Simulation summary

mTASK gives BS [#164] a calculated smallest direct gap of 4.142 eV.